DFT results

CCSD(T)//ωB97X-D3(BJ) run on gas-phase dissociative ionization e⁻ + Mo(O)Et → MoO⁺ + C2H5 + 2 e⁻ (remark: not checked against measurements; some of this molecule's thresholds have a large triples correction; a ground state's spin is unsure) finished: thermochemical threshold energy at 0 K = 10.15 eV
B2GP-PLYP-D3(BJ)//ωB97X-D3(BJ) run on gas-phase dissociative ionization e⁻ + Si(NMe2) → Si⁺ + NMe2 + 2 e⁻ (remark: not checked against measurements) finished: thermochemical threshold energy at 0 K = 11.94 eV
r²SCAN-D4//ωB97X-D3(BJ) run on gas-phase DEA reaction FeOBr + e⁻ → FeBr⁻ + O (remark: not checked against measurements) finished: thermochemical threshold energy at 0 K = 3.38 eV
ωB97M-V//ωB97X-D3(BJ) run on the gas-phase dissociative ionization e⁻ + Mo(CO)5(CNMe) → Mo(CO)4(CNMe) + CO⁺ + 2 e⁻, CNMe: methyl isocyanide (remark: not checked against measurements) finished: thermochemical threshold energy at 0 K = 15.78 eV